First-principles data

Pb$_{2}$AcUS$_{6}$ (lead actinium uranium sulfide) (space group R3); r2SCAN+rVV10; conduction-band effective mass: 15.00 m0
Cd$_{2}$CoBr$_{6}$ (cadmium cobalt bromide) (space group P$\bar{3}$1m); r2SCAN+U+rVV10; nearest-neighbour Co–Br distance: 2.63 angstrom; nearest-neighbour Cd–Br distance: 2.77 angstrom
Ba3Sr2CaS6 (space group C2/m); r2SCAN+rVV10; heat of formation: -2.44 eV/atom
AgAl$_{11}$O$_{17}$ (silver aluminum oxide) (space group Cmcm); r2SCAN shifted to the HSE06 gap; index of refraction along a at a wavelength of 589 nm: 1.67; refractive index along the b axis at 589 nm: 1.66; refractive index along the c axis at 589 nm: 1.67
Ba$_{4}$PCl$_{5}$ (space group Immm); r2SCAN+rVV10; mean atoms-in-molecules (AIM) charge on Ba: 1.51 e; mean atoms-in-molecules (AIM) charge on P: -1.89 e; mean atoms-in-molecules (AIM) charge on Cl: -0.83 e
TaVCr intermetallic (space group Imma); r2SCAN meta-GGA; elastic stiffness C44: 111 GPa; elastic stiffness C55: 91.7 GPa; elastic stiffness C66: 95.5 GPa
Ni$_{7}$Ga$_{2}$Ge$_{2}$ (nickel gallium germanide) (space group P$\bar{6}$m2); r2SCAN meta-GGA; ε$_{1}$ at 633 nm: -4.9; dielectric loss factor ε″ at 633 nm wavelength: 13
Sc$_{5}$Pd$_{4}$Si$_{6}$ (scandium palladium silicide) (space group Immm); r2SCAN meta-GGA; n(Sc 3d) per atom summed over filled states: 1.9; barycentre of the filled part of the Sc 3d band referenced to the Fermi energy: -2.20 eV; n(Pd 4d) per atom summed over filled states: 9.3; barycentre of the filled part of the Pd 4d band referenced to the Fermi energy: -4.05 eV; n(Si 3p) per atom summed over filled states: 3.1; barycentre of the filled part of the Si 3p band referenced to the Fermi energy: -3.42 eV
Zr$_{3}$Pd$_{3}$Zn$_{2}$Al intermetallic (space group Amm2); r2SCAN meta-GGA; V$_{zz}$(Zn): -1.56 ×10²¹ V/m²; (V$_{xx}$ − V$_{yy}$)/V$_{zz}$ at the Zn site: 0.86; Zn NQCC (absolute value): 4.61 MHz; highest NQR transition frequency for Zn: 1.25 MHz; V$_{zz}$(Al): -0.60 ×10²¹ V/m²; (V$_{xx}$ − V$_{yy}$)/V$_{zz}$ at the Al site: 0.76
LiNbO3-type LiReO$_{3}$; r2SCAN meta-GGA; Re NQCC (absolute value): 291 MHz; highest NQR transition frequency for Re: 80.5 MHz; V$_{zz}$(O): 5.43 ×10²¹ V/m²; (V$_{xx}$ − V$_{yy}$)/V$_{zz}$ at the O site: 0.22; O NQCC (absolute value): 3.36 MHz; highest NQR transition frequency for O: 1.00 MHz
BaSn$_{2}$Cl$_{6}$ (barium tin chloride) (space group C2/m); r2SCAN+rVV10; in-plane m$_{e}$*: 0.42 m0; electron density-of-states effective mass: 2.7 m0; effective density of states at the conduction band edge at 300 K: 1.1e+20 cm⁻³; energy distance from the lowest conduction band to the next: 0.32 eV; hole effective mass m$_{h}$*: 1.8 m0; effective mass of holes within the layers: 1.8 m0
Sb(SH)S (space group Pnma); HSE06 hybrid DFT; calculated E$_{g}$ (direct): 2.72 eV; calculated band gap including spin-orbit coupling: 2.36 eV; calculated smallest same-k valence-to-conduction gap with SOC: 2.69 eV
La$_{3}$Sc$_{5}$ intermetallic (space group Cmmm); r2SCAN meta-GGA; elastic stiffness C11: 44.4 GPa; elastic stiffness C12: 35.9 GPa; elastic stiffness C13: 35.6 GPa; elastic stiffness C22: 68.4 GPa; elastic stiffness C23: 12.2 GPa; elastic stiffness C33: 71.9 GPa
MgPt$_{7}$Sb$_{2}$ (magnesium platinum antimonide) (space group I4/mmm); r2SCAN meta-GGA; abs. cross section per particle volume (small sphere in water, 400–700 nm): 14 μm²/μm³; abs. cross section per particle volume (small sphere in water, 700–1350 nm): 4.3 μm²/μm³
C$_{10}$H$_{10}$Cl$_{2}$N$_{2}$S$_{2}$Zn (space group C2/c); r2SCAN+rVV10; n(N 2p) per atom summed over filled states: 3.6; occupied N 2p band centre relative to the VBM: -7.21 eV; n(H 1s) per atom summed over filled states: 0.6; occupied H 1s band centre relative to the VBM: -6.57 eV; n(Zn 3d) per atom summed over filled states: 10; occupied Zn 3d band centre relative to the VBM: -5.64 eV
MnP$_{2}$O$_{7}$ (space group P2$_{1}$/c); r2SCAN+U; net magnetic moment μ: 0.00 μ_B/atom